First-principles data

Within DFT-r2SCAN, orthorhombic magnesium dititanate (MgTi2O5) in Cmcm, no. 63 is found to have a specific heat at constant volume at 298 K of 0.726 J g⁻¹ K⁻¹. Within r2SCAN+U, BaNi4O8 in R-3m is found to have a specific heat at constant volume at 298 K of 0.460 J g⁻¹ K⁻¹. trigonal Ca10(PO4)6S in P-3, no. 147 was studied in DFT-r2SCAN, where its specific heat at constant volume at 298 K equals 0.711 J g⁻¹ K⁻¹. rhombohedral SrLa2HfO6 in R3, no. 146 was studied in DFT-r2SCAN, where its specific heat at constant volume at 298 K equals 0.327 J g⁻¹ K⁻¹. Within DFT-r2SCAN, YScO2Te in P21/m is found to have a specific heat at constant volume at 298 K of 0.357 J g⁻¹ K⁻¹. Within DFT-r2SCAN, tetragonal magnesium cyanamide (MgCN2) in I-42d, no. 122 is found to have a specific heat at constant volume at 298 K of 0.986 J g⁻¹ K⁻¹. Within DFT-r2SCAN, trigonal praseodymium oxysulfide (Pr2O2S) in P-3m1, no. 164 is found to have a specific heat at constant volume at 298 K of 0.312 J g⁻¹ K⁻¹. Within DFT-r2SCAN, tetragonal NaBa4CuO4(CO3)2 in I-42m, no. 121 is found to have a specific heat at constant volume at 298 K of 0.406 J g⁻¹ K⁻¹. Within DFT-r2SCAN, rhombohedral MgPtO3 in R3c, no. 161 is found to have a specific heat at constant volume at 298 K of 0.335 J g⁻¹ K⁻¹. Within DFT-r2SCAN, trigonal Sr3Al3Ge2SbO14 in P321, no. 150 is found to have a specific heat at constant volume at 298 K of 0.496 J g⁻¹ K⁻¹. Within DFT-r2SCAN, CaMgSe2 in R-3m is found to have a specific heat at constant volume at 298 K of 0.426 J g⁻¹ K⁻¹. K2FeF5 in Pnma was studied in r2SCAN+U, where its specific heat at constant volume at 298 K equals 0.767 J g⁻¹ K⁻¹. Within r2SCAN+rVV10, monoclinic Cs3InS3 in C2/m, no. 12 is found to have a specific heat at constant volume at 298 K of 0.274 J g⁻¹ K⁻¹. Within DFT-r2SCAN, orthorhombic K2Cu(CO3)2 in Fdd2, no. 43 is found to have a specific heat at constant volume at 298 K of 0.702 J g⁻¹ K⁻¹. tetragonal Cd3BeS4 in I-42m, no. 121 was studied in DFT-r2SCAN, where its specific heat at constant volume at 298 K equals 0.373 J g⁻¹ K⁻¹. Mg3VO4 in Cmmm was studied in r2SCAN+U, where its specific heat at constant volume at 298 K equals 0.794 J g⁻¹ K⁻¹. tetragonal aluminum tantalate (AlTaO4) in I4_1/a, no. 88 was studied in DFT-r2SCAN, where its specific heat at constant volume at 298 K equals 0.374 J g⁻¹ K⁻¹. Within DFT-r2SCAN, monoclinic Be2Si2AsP3 in C2, no. 5 is found to have a specific heat at constant volume at 298 K of 0.629 J g⁻¹ K⁻¹. Within r2SCAN+rVV10, trigonal Hf2Se3S in P-3m1, no. 164 is found to have a specific heat at constant volume at 298 K of 0.226 J g⁻¹ K⁻¹. In3AlSb4 in P-43m was studied in r2SCAN+rVV10, where its specific heat at constant volume at 298 K equals 0.222 J g⁻¹ K⁻¹. cubic perovskite CsHgF3 in Pm-3m, no. 221 was studied in DFT-r2SCAN, where its specific heat at constant volume at 298 K equals 0.303 J g⁻¹ K⁻¹. Within r2SCAN+U, monoclinic LiSrFeF6 in P2_1/c, no. 14 is found to have a specific heat at constant volume at 298 K of 0.721 J g⁻¹ K⁻¹. Within r2SCAN+U, rhombohedral Ca4CoO6 in R-3c, no. 167 is found to have a specific heat at constant volume at 298 K of 0.695 J g⁻¹ K⁻¹. Within DFT-r2SCAN, Ca2(BO3)Cl in P21/c is found to have a specific heat at constant volume at 298 K of 0.730 J g⁻¹ K⁻¹. MgAgP in F-43m was studied in DFT-r2SCAN, where its specific heat at constant volume at 298 K equals 0.426 J g⁻¹ K⁻¹. rhombohedral MgIrF6 in R-3, no. 148 was studied in DFT-r2SCAN, where its specific heat at constant volume at 298 K equals 0.493 J g⁻¹ K⁻¹. CsMnO4 in Pnma was studied in DFT-r2SCAN, where its specific heat at constant volume at 298 K equals 0.441 J g⁻¹ K⁻¹. triclinic CuAu2PS4 in P1, no. 1 was studied in DFT-r2SCAN, where its specific heat at constant volume at 298 K equals 0.288 J g⁻¹ K⁻¹. Within r2SCAN+rVV10, tetragonal MgInAlTe4 in I-4, no. 82 is found to have a specific heat at constant volume at 298 K of 0.244 J g⁻¹ K⁻¹. rhombohedral Lu3AlO6 in R-3, no. 148 was studied in DFT-r2SCAN, where its specific heat at constant volume at 298 K equals 0.296 J g⁻¹ K⁻¹. triclinic Ni2P2Se3S3 in P1, no. 1 was studied in r2SCAN+rVV10, where its specific heat at constant volume at 298 K equals 0.429 J g⁻¹ K⁻¹. rhombohedral TlDySe2 in R-3m, no. 166 was studied in r2SCAN+rVV10, where its specific heat at constant volume at 298 K equals 0.186 J g⁻¹ K⁻¹.